| crystal | symmetry | method | remark | E$_{form}$ [eV per atom] | expt. |
|---|---|---|---|---|---|
| CaAs$_2$ | P2$_1$/m | DFT (r2SCAN) | - | -0.86 | - |
| GaIn$_3$Sc$_2$N$_6$ | C2/m | DFT (r2SCAN) | - | -0.68 | - |
| Nb2ZrC3 | Immm | hybrid DFT (HSE06) | - | -0.81 | - |
| In$_2$Ni$_3$Te$_2$ | R$\bar{3}$m | DFT (LDA) | doubtful: it includes the strain energy of another functional's geometry | -0.05 | - |
| TiAuGa2 | P4/mmm | DFT (PBEsol) | - | -0.47 | - |
| PoAlGaS$_4$ | I$\bar{4}$ | TM | - | -0.72 | - |
| PbSc$_3$ | P6$_3$/mmc | r2SCAN+rVV10 | - | -0.36 | - |
| NbTa$_2$ZrB$_4$ | Pmm2 | DFT (r2SCAN) | - | -0.83 | - |
| Sr$_2$OS | R$\bar{3}$m | DFT (PBEsol) | doubtful: two programs disagree under PBEsol | -2.41 | - |
| AuFeBa$_2$N | P4/mmm | DFT (r2SCAN) | - | -0.54 | - |
| MgNiGa | I4mm | RPA@r2SCAN | doubtful: it includes the strain energy of another functional's geometry | -0.26 | - |
| Sn$_4$CGe$_3$ | P3m1 | hybrid DFT (HSE06) | - | 0.48 | - |
| Tl$_2$AlIr$_3$Mn$_3$Ta$_3$ | Imm2 | DFT (r2SCAN) | - | -0.07 | - |
| GaSBr | C2/m | r2SCAN+D3(BJ) | - | -1.00 | - |
| Ga3NPAs | Imm2 | DFT (r2SCAN) | - | -0.31 | - |
| Zr2TiCu2In3 | Amm2 | BLYP | doubtful: it includes the strain energy of another functional's geometry | -0.09 | - |
| Al$_5$GaP$_3$Sb$_3$ | Pmm2 | DFT (PBEsol) | - | -0.29 | - |
| PbRaSe2 | No. 166 | DFT (r2SCAN) | - | -1.43 | - |
| ReNbSeTe$_3$ | P3m1 | optB88-vdW | doubtful: it includes the strain energy of another functional's geometry | -0.24 | - |
| TaZrTiS$_6$ | P3m1 | PET-OMat-S (machine-learned potential) | doubtful: it includes the strain energy of another functional's geometry | -1.26 | - |
| HgPb$_4$S$_3$Se$_2$ | I4mm | r2SCAN+SOC | - | -0.46 | - |
| CdCu$_2$SiTeS$_3$ | Cm | hybrid DFT (HSE06) | - | -0.54 | - |
| Ba3SrTa2O9 | P-3m1 | MACE-MPA-0 (machine-learned potential) | - | -3.13 | - |
| potassium nitrite (KNO$_2$) | Imm2 | DFT (r2SCAN) | - | -0.98 | KNO2 (orthorhombic): formation enthalpy -369.82 kJ/mol (298.15 K) |